Calculated properties

We ran HSE06 on the (110) face of LaInPo2 (Amm2) (9.7 Å thick) and found that its EA is 3.16 eV.

When the (110) face of CsCl2 (I4/mmm) (10.0 Å thick) is calculated with LDA, the EA is 3.41 eV.

When the (110) face of RbPS3 (Immm) (10.7 Å thick) is calculated with HSE06, the EA is 2.80 eV.

We ran HSE06 on the (100) surface of Rb4IrO4 (I4/m) (12.2 Å film) (remark: not the ground state) and found that its EA is 1.03 eV.

We ran HSE06 on the (010) surface of MgCd2Zn2S5 (Cm) (5.9 Å film) and found that its EA is 3.35 eV.

When the (010) face of Ba2Se3 (P-1) (9.8 Å thick) is calculated with HSE06, the EA is 1.67 eV.

When the (010) face of Y4SnTe4 (C2/m) (4.3 Å thick) is calculated with HSE06, the EA is 3.86 eV.

When the (010) face of PbCd2Se3 (C2/c) (12.3 Å thick) is calculated with TM, the EA is 3.93 eV.

We ran PBEsol on the (010) surface of Pb2HgO2Cl2 (C2/m) (3.9 Å film) and found that its EA is 3.18 eV.

We ran r²SCAN on the (111) surface of Ra2Sn (Fm-3m) (4.9 Å film) and found that its EA is 2.00 eV.

When the (100) face of TaIrO4 (C2/m) (11.9 Å thick) is calculated with MS0, the EA is 5.30 eV.

When a sheet of In2TeSe is calculated with HSE12s (remark: doubtful), the EA is 4.29 eV.